Formula, Symmetry, System, Method, Remark, Result
ScWV4, F-43m, -, DFT-PBEsol, -, bulk modulus 178 GPa
Ga2TeS, P63mc, +2.4% biaxial strain in the (0001) plane, HSE06+D3, -, "computed smallest direct gap 1.399 eV; energy relative to the unstrained cell 10.42 meV/atom; mean in-plane stress, positive in tension 2.324 GPa"
Mg2Mo3O8 (magnesium molybdenum oxide), P6_3mc, -, vdW-DF-cx, doubtful: it includes the strain energy of another functional's geometry, formation energy -2.4 eV per atom
Hf3Te2, I4/mmm, -0.75% biaxial strain in the (001) plane, rVV10, without LO-TO splitting, highest zone-center phonon 162 cm⁻¹